Calculated properties

Calculations on C substituting for P at the P core of a 90° Shockley partial in InP in F$\bar{4}$3m (Burgers vector 1/6⟨112⟩, line along ⟨110⟩, glide plane (111), core structure: glide set, with the double-period reconstruction, one defect per 16.7 Å of line) with dielectric-dependent r2SCAN hybrid on r2SCAN geometries (remark: the same calculation in r2SCAN missed its lab check in Si; includes the potential of a charged line, which depends on the cell) yield an E$_{b}$ to the dislocation (q = -1, E$_{b}$ > 0 attractive) of 0.62 eV.

With DFT-HSE06, we obtain for F on O's site next to F on O's site in HfO2 in Pca21 (charge +1, spin 1/2, on the O site with 3 Hf at a mean 2.10 Å and the O site with 3 Hf at a mean 2.10 Å, about C1 symmetry, nucleus: F with 3 Hf at 2.14 to 2.31 Å, part of the defect, 2.31 Å from the atom with the most spin) (remark: this charge is never the stable one; the electron may be partly the host's own; in a test radical the isotropic part was over 25% off the all-electron value) an a$_{iso}$(¹⁹F) of 183 MHz and a ¹⁹F dipolar hyperfine coupling T (A∥ = A$_{iso}$ + 2T) of 32.8 MHz.

Calculations on a surface Ru atom (bonded to H and 12 Ru; 2.1 Å below the adsorbate-free surface's top heavy atom; one of 3 alike) beside intact adsorbed SiH3(NMe2) on Ru(0001), with a full layer of H in fcc hollows (coverage 0.99 per nm²) with r2SCAN on r2SCAN+rVV10 geometries yield a Ru Bader charge (ground state) of 0.04 e and a Bader charge on Ru in the core-hole state, including the charge of the hole of -0.26 e.

With r2SCAN + harmonic transition-state theory, we obtain for S migration by the interstitial mechanism in WC in P-6m2 (at rest S takes a site of C and pushes that atom out, in the fastest direction, within the (001) plane) (remark: not checked against measurements; the small cell strains the saddle, raising its energy; a lower path may have been missed; most of the impurity would be trapped at vacancies, so a measured diffusivity would be lower) a log₁₀[D(100 °C)/(m² s⁻¹)] of -64.2, a log₁₀[D(400 °C)/(m² s⁻¹)] of -38.7, a log₁₀[D(800 °C)/(m² s⁻¹)] of -26.9, a diffusion activation energy Q (from the slope of the Arrhenius plot at 400 °C) of 4.24 eV and a log₁₀[D₀/(m² s⁻¹)] at 400 °C of -6.9.

Calculations on F on O's site in amorphous In-Ga-Zn oxide (In:Ga:Zn = 5:1:3) (at an O site originally bonded to Zn at 2.10 Å, In at 2.10 Å, In at 2.12 Å, In at 2.33 Å) with HISS (remark: a learned potential made the glass; not checked against measurements; one site in one model) yield a Fermi level, counted upwards from the conduction band minimum, at which the ion takes two electrons and parts into a neutral O vacancy and a distant ion (charge +1) of 0.35 eV.

Calculations on the surface reaction AlI(a) → Al(a) + I(a) over Al/Rh-terminated RhAl(110) precovered by O at 8.9 per nm² (1.01 nm² cell) with harmonic transition-state theory on r2SCAN+rVV10//rev-vdW-DF2 (remark: the same calculation in rev-vdW-DF2 missed its lab check on clean surfaces' barriers; the surface itself rearranges; may include a further rebuilding of the surface) yield a log10(k$_{f}$/s⁻¹) at 200 °C of 2.7, a log10(k$_{f}$/s⁻¹) at 300 °C of 4.4, a log10(k$_{f}$/s⁻¹) at 400 °C of 5.6 and a log10 of the reverse rate constant in s⁻¹ at 300 °C, per site at unit coverages of 3.2.

With DFT-r2SCAN, we obtain for VSi2 in P6222 (C40 structure, in tension along [10-10], other stresses relaxed) a [$\bar{1}$2$\bar{1}$0] lateral strain at a longitudinal tensile strain of 15% of -1.9 %, a [$\bar{1}$2$\bar{1}$0] lateral strain at a longitudinal tensile strain of 17.5% of -2.1 % and a [$\bar{1}$2$\bar{1}$0] lateral strain at a longitudinal tensile strain of 20% of -2.0 %.

With PBEsol on HSE06 geometries, we obtain for Ga on Al's site next to Y on Al's site in wurtzite AlN in P63mc (charge +1, spin 1/2, about C1 symmetry, nucleus: N with 2 Al at 1.91 to 1.95 Å, 1 Ga at 1.97 Å and 1 Y at 2.20 Å, with the most spin) an a$_{iso}$(¹⁴N) of 15.4 MHz, a nitrogen-14 anisotropic hyperfine parameter (A∥ − a)/2 of 20.6 MHz, a C$_{Q}$(¹⁴N) of 2.06 MHz and an integrated spin magnetization in the atom's Voronoi volume of 0.435 electrons.

Calculations on Ti substituting for Al at the coincidence interface of NiAl(110) with N-terminated wurtzite AlN(000$\bar{1}$) (one solute atom per 0.93 nm², matched at 8:11 surface cells, rotated by 12.4°, AlN strained by 3.7% and -2.7%) with DFT-r2SCAN (remark: not checked against measurements; an idealized interface, with no sites tried inside the AlN; the conductor would break within itself first; includes a transfer of charge that parted faces wouldn't have) yield an E$_{seg}$ at the AlN fracture surface vs. a bulk NiAl substitutional site (negative = bound) of -3.56 eV.

Calculations on an O atom (of a hydroxyl; neighbours Ga at 1.88 Å (which has 4 O), Ga at 1.92 Å (5 O); H at 0.981 Å; 0.98 Å from the defect) at interstitial H (charge +1; as a hydroxyl; nearest metals Ga at 2.4 Å, Ga at 2.6 Å, Ga at 2.8 Å, In at 3.1 Å and Zn at 3.1 Å) in a-In–Ga–Zn–O with cation ratio In:Ga:Zn = 2:1:1 (1 eV broadening, energy scale calibrated to ZnO's measured peak) with r2SCAN with half a core hole (remark: not checked against measurements; a learned potential made the glass) yield an O K-edge XAS peak cross-section (1st of 2 peaks) of 1.59 Mb and an O K-edge XAS peak cross-section (peak 2 of 2) of 1.00 Mb.

Calculations on the third transition state in the aqueous cleavage of the Si-N bond of Si(NH2)2-NH in the ring Si(NH2)2NH(SiH2NH)3 (a cluster model of silicon nitride) by HF with H3O⁺ (3 further explicit waters, etchant at 1 mol/L, its parts already together, associative path; at this point: 3 H transfers) with B3LYP-D4/C-PCM yield a Si-N bond distance (bond to the leaving group) of 1.786 Å and an imaginary frequency (absolute value) of 456 cm⁻¹.

With HISS, we obtain for B on Si's site with added H near the interface of pseudomorphic Si0.75Ge0.25 on Si(001) (0.7 Å into the Si from interface 1) (remark: one site in one model; shallow levels aren't counted) an equilibrium defect charge state across the full band gap of Si$_{0.75}$Ge$_{0.25}$ of 0.00 e.

Calculations on the etch step (*O)2SiF2 + HF(g) + NH3(g) → (*O)SiF3 + *OH + NH3(g) (HF breaking the Si-O back bond, with NH3 as the proton's relay; once the site has reacted with 1 HF) on (10$\bar{1}$0) face of α-quartz SiO$_{2}$ carrying 7.6 vicinal silanol groups per nm² (1.31 nm² cell) with transition-state theory on HSE06-D3(BJ)//r2SCAN+rVV10 (remark: r2SCAN+rVV10 missed its lab check on barriers; a lower path may exist; a proton is already shared or passed in the adsorbed state; the products lie above the transition state) yield a log10 of the rate constant in s⁻¹ for reaction from the adsorbed state at 25 °C of -5.9, a log10 of the rate constant in s⁻¹ for reaction from the adsorbed state at 250 °C of 2.3 and a log10 of the rate constant in s⁻¹ for reaction from the adsorbed state at 600 °C of 6.7.

With RPBE//rev-vdW-DF2, we obtain for bromine-assisted abstraction NH$_{3}$* + Br* → NH$_{2}$* + HBr* on Mo(321) precovered with 6.3 Br per nm² (1.11 nm² cell) a reverse activation barrier from the separately adsorbed products of 0.79 eV.

Calculations on Ir on In's site in InAlP2 in P-4m2 with DD-RSH-CAM yield a minimum Ir–P interatomic distance in charge state +2 of 2.27 Å, a displacement of Ir from the lattice site in charge state +2 of 0.02 Å, a minimum Ir–P interatomic distance in charge state +1 of 2.30 Å, a displacement of Ir from the lattice site in charge state +1 of 0.02 Å, a minimum Ir–P interatomic distance in charge state 0 of 2.30 Å and a displacement of Ir from the lattice site in charge state 0 of 0.03 Å.

With r2SCAN on HSE06 geometries, we obtain for Ni replacing Ti in antiferrodistortive SrTiO$_{3}$ (charge -1, spin 1/2, about C1 symmetry, nucleus: Ni with 6 O at 1.90 to 2.06 Å, part of the defect and with the most spin) (remark: not checked against measurements; some of the distortion may be the host's own) an eQV_zz/h for ⁶¹Ni of -36.5 MHz.

With HSE06 ΔSCF, we obtain for a Si atom (bonded to 3 O at 1.61 to 1.72 Å and 1 C at 1.79 Å; 2.9 Å from the defect's centre; 0.5 Å into the amorphous SiO2 from the interface) at Si on C's site (charge +4; 2.4 Å into the 4H-SiC from the interface) in a stack of SiO$_{2}$/4H-SiC(11$\bar{2}$0) stack (remark: atoms' shifts narrowly missed their lab check; one small model of the interface; includes a wider rearrangement of the stack; atoms move off their sites; the frozen core made Si's shifts 12% too large in test molecules; includes this model's interface dipole) a Si 2p core-level shift (CLS) referenced to the average binding energy inside the 4H-SiC with the defect absent of 4.16 eV.

With r2SCAN on r2SCAN+rVV10 geometries, we obtain for a surface O atom (bonded to 2 Zr, and to Al of the adsorbate; level with the adsorbate-free surface's top heavy atom) beside intact adsorbed AlEt3 on clean m-ZrO$_{2}$($\bar{1}$11) (coverage 0.75 per nm²) an O Bader charge (ground state) of -1.42 e and a Bader charge on O in the core-hole state, including the charge of the hole of -0.86 e.

With PBEsol on r2SCAN geometries, we obtain for vacancy-assisted Na migration in IrO$_{2}$ in P4$_{2}$/mnm (on Ir's site, paired with a vacancy of Ir) (remark: not checked against measurements; a structure wasn't relaxed in its final electronic state) a solute–vacancy binding energy (positive = attractive) of 0.04 eV.

With r2SCAN on r2SCAN+rVV10 geometries, we obtain for the reaction Ca-O + H2 → Ca-H + H-O of one molecule with one Ca-O bond in non-crystalline CaMgSi$_{2}$O$_{6}$ (at one 2.45 Å bond picked for a low product, with the attacked Ca bonded to 5 O, and the leaving O to 1 Si, 1 Mg and 1 Ca at angles of 98° and 137° to the bond) (remark: barely checked against measurements; a learned potential made the glass; other bonds change too; probably about 0.2 eV too low, to judge by coupled cluster on molecules; the search is unsure in glasses with a metal) a barrier height ΔE‡ relative to the infinitely separated molecule and glass of 1.27 eV.

With rev-vdW-DF2, we obtain for hydrogen atom adsorbed on Al/Ni-terminated NiAl (110) with a prior H coverage of 8.5 per nm² (1.64 nm² cell) a net charge of the adsorbed species by Bader analysis of -0.53 e, an adsorbate-induced work function change of 0.04 eV and an upper end of the adsorbate's harmonic vibrational spectrum of 1361 cm⁻¹.

Calculations on N on O's site next to a vacancy of Al in θ-Al2O3 in C2/m (charge -1, spin 1/2, on the Al site with 4 O at a mean 1.77 Å and the O site with 3 Al at a mean 1.79 Å, about C1 symmetry, nucleus: Al with 5 O at 1.79 to 2.06 Å, part of the defect, 4.82 Å from the atom with the most spin) with DD-PBE0 on HSE06 geometries (remark: this charge is never the stable one; the isotropic part lacks core polarization) yield an isotropic component of the aluminum-27 hyperfine interaction of 0.05 MHz and a ²⁷Al anisotropic hyperfine constant b (A∥ = a + 2b) of 0.15 MHz.

Calculations on the etch step (*Si)2SiF2 + F(g) → (*Si)SiF3 + *Si• (F• breaking the Si-Si back bond; once the site has reacted with 1 F2) on Si$_{0.5}$Ge$_{0.5}$(100)-(2×1) surface, each dimer atom capped by one F (at a site where one Si atom starts bonded to F at 1.59, F at 1.59, Si at 2.34, Si at 2.35 Å, 1.22 nm² cell) with HSE06-D3(BJ)//r2SCAN+rVV10 with a ωB97M-V cluster correction (remark: not checked against measurements; its electronic state is in doubt; one random arrangement of the alloy) yield an E(product) − E(separated reactants) of -3.89 eV.

Calculations on the band of the rock of CH3 bonded to Si (the highest in wavenumber of 3 such; 3 modes per cell) at the reacting site after the step O-H* + SiMe3(NMe2) → O-SiMe3* + HNMe2 on a-InGaZnO$_{4}$ terminated by OH at an areal density of 6.9 nm⁻² (1.2 nm² cell) with DFT-PBEsol (remark: such values missed their lab check in r2SCAN+rVV10; one small patch, and a learned potential made the glass; the product may have lower forms) yield an intensity-weighted band centre (harmonic) of 818 cm⁻¹.

Calculations on the reaction Si-Si + HBr → Si-Br + H-Si of one molecule with one Si-Si bond in a-SiO_x with x = 1.75 (simulation cell: Si$_{40}$O$_{70}$) (at one 2.32 Å bond picked as typical, with the attacked Si bonded to 3 O and 1 Si, and the leaving Si to 2 O and 2 Si at angles of 106°, 106° and 117° to the bond) with r2SCAN on r2SCAN+rVV10 geometries (remark: the same calculation in r2SCAN+rVV10 missed its lab check on reaction energies; the glass is a bond-switching model; other bonds change too) yield a Δ$_{r}$E relative to the infinitely separated molecule and glass, negative if exoergic of 2.43 eV.

Calculations on one impact of a neutral 15 eV Ar atom on (100)-oriented silicon with 10.2 × 10¹⁴ chlorine atoms/cm² added to its bare p(2×2) asymmetric-dimer surface (incident along the normal, aimed at a point 0.1 Å from the middle of the widest gap between the top atoms, on a line that passes 0.29 Å from Cl 1.1 Å below the top and 0.60 Å from Si 3.0 Å below the top, slab at 0 K) with r2SCAN molecular dynamics (remark: one trajectory, not a mean) yield a final KE of the retained atoms (t = 495 fs) of 3.23 eV, a potential-energy increase ΔE$_{p}$ in the final frame, at 495 fs of 6.65 eV and an energy transferred to the surrounding solid, modelled by damping, over the full 495 fs trajectory of 4.60 eV.

With DFT-r2SCAN, we obtain for GaN in F-43m (in shear on (111) along [11-2], other stresses relaxed) a relative volume change at 21% shear strain of -1.5 %, a relative volume change at 24.5% shear strain of -2.1 %, a relative volume change at 28% shear strain of -2.7 %, a relative volume change at 31.5% shear strain of -3.4 %, a relative volume change at 35% shear strain of -4.1 % and a relative volume change at 38.5% shear strain of -4.9 %.

With DFT-PBEsol, we obtain for niobium atoms randomly occupying iridium lattice sites in Ir in Fm$\bar{3}$m (5.8 per 100 lattice sites) a minimum Nb–Nb nearest-neighbor distance of 2.86 Å, a d$_{min}$(Nb–Ir) of 2.62 Å and a minimum Ir–Ir nearest-neighbor distance of 2.65 Å.

With BEEF-vdW on rev-vdW-DF2 geometries, we obtain for an ordered monolayer of the sulfonic acid C10H5F17O3S (R-SO3H → RSO3* + ½ H2, R = 1H,1H,2H,2H-perfluorodecyl) on bare Co(0001) (remark: not checked against measurements; a small difference, which magnifies errors) an energy change per molecule added on taking the packing density from 2.72 to 3.17 per nm² (negative if energy is released) of -1.3 eV and an energy change per molecule added on taking the packing density from 3.17 to 3.81 per nm² (negative if energy is released) of -1.7 eV.

With binary-encounter-Bethe (BEB) theory on G0W0 levels//ωB97X-D3(BJ), we obtain for gaseous Ag(PH3) (name: (phosphine)silver) (remark: not checked against measurements) a total ionisation cross section σ$_{ion}$ for 8 eV electrons of 0.997 Å², a total ionisation cross section σ$_{ion}$ for 10 eV electrons of 1.68 Å², a total ionisation cross section σ$_{ion}$ for 12 eV electrons of 2.42 Å², a total ionisation cross section σ$_{ion}$ for 15 eV electrons of 3.89 Å², a total ionisation cross section σ$_{ion}$ for 20 eV electrons of 6.39 Å² and a total ionisation cross section σ$_{ion}$ for 30 eV electrons of 9.44 Å².

With DFT-HSE06, we obtain for V_N near the interface of coherently strained Al$_{0.5}$Ga$_{0.5}$N on GaN(0001) (6.1 Å into the Al0.5Ga0.5N from interface 1, the Ga face, (0001), of GaN against Al0.5Ga0.5N, at a site bonded to 2 Al + 2 Ga) (remark: one site in one model; this method missed its lab check) a defect transition level (+3/+1) above E$_{V}$ of GaN of 0.55 eV, an E$_{CBM}$(GaN) − ε(+3/+1) of 2.66 eV, a defect transition level (+3/+1) above E$_{V}$ of Al$_{0.5}$Ga$_{0.5}$N of 0.78 eV and an E$_{CBM}$(Al$_{0.5}$Ga$_{0.5}$N) − ε(+3/+1) of 3.36 eV.

Calculations on Ti on Mg's site next to a vacancy of O in MgO in Fm-3m (charge +1, spin 1/2, about C2v symmetry, nucleus: Ti with 5 O at 2.01 to 2.13 Å, part of the defect and with the most spin) with DD-PBE0 on HSE06 geometries (remark: transition-metal guests' couplings missed their lab check; the orbital term is left out, and may be large) yield a dipolar hyperfine constant T for ⁴⁷Ti (A∥ = a$_{iso}$ + 2T) of 17.2 MHz.